DFT results

MgGa2Al in Pnma, No. 62; r2SCAN; Ga 4s partial density of states at the Fermi level per eV per Ga atom: 0.084; Ga 4p partial density of states at the Fermi level per eV per Ga atom: 0.29; Al 3p partial density of states at the Fermi level per eV per Al atom: 0.20
LaRhPdSbAs in P4/nmm, No. 129; r2SCAN; As 4s partial density of states at the Fermi level per eV per As atom: 0.026; As 4p partial density of states at the Fermi level per eV per As atom: 0.40
Sr2AuGeSi2 in Fmmm, No. 69; r2SCAN; Sr 4d partial density of states at the Fermi level per eV per Sr atom: 0.14; Au 5d partial density of states at the Fermi level per eV per Au atom: 0.020; Ge 4s partial density of states at the Fermi level per eV per Ge atom: 0.001; Ge 4p partial density of states at the Fermi level per eV per Ge atom: 0.079; Si 3p partial density of states at the Fermi level per eV per Si atom: 0.11
Cu7Ag in P4/mmm; r2SCAN; Cu 3d partial density of states at the Fermi level per eV per Cu atom: 0.097; Ag 4d partial density of states at the Fermi level per eV per Ag atom: 0.051
Y3Al11 in Immm; r2SCAN; Y 4d partial density of states at the Fermi level per eV per Y atom: 0.38; Al 3p partial density of states at the Fermi level per eV per Al atom: 0.18
Ce2S3F in Ibam, No. 72; r2SCAN; Ce 5d partial density of states at the Fermi level per eV per Ce atom: 0.042; Ce 4f partial density of states at the Fermi level per eV per Ce atom: 4.77; S 3p partial density of states at the Fermi level per eV per S atom: 0.074; F 2p partial density of states at the Fermi level per eV per F atom: 0.006
LaIr2In5 in Immm, No. 71; r2SCAN; La 5d partial density of states at the Fermi level per eV per La atom: 0.41; La 4f partial density of states at the Fermi level per eV per La atom: 0.12; Ir 5d partial density of states at the Fermi level per eV per Ir atom: 0.51; In 5s partial density of states at the Fermi level per eV per In atom: 0.040; In 5p partial density of states at the Fermi level per eV per In atom: 0.32
PdAu2Sn4 in R-3m, No. 166; r2SCAN; Pd 4d partial density of states at the Fermi level per eV per Pd atom: 0.32; Au 5d partial density of states at the Fermi level per eV per Au atom: 0.13; Sn 5s partial density of states at the Fermi level per eV per Sn atom: 0.12; Sn 5p partial density of states at the Fermi level per eV per Sn atom: 0.43